Computed values

## chalcopyrite CuGaTe2 (I-42d)
the study of doping limits (r2SCAN, against HSE06's band edges) results
n-type doping limit below the conduction-band bottom: 0.61 eV
p-type doping limit above the valence-band top: -0.38 eV
lower doping limit: -0.38 eV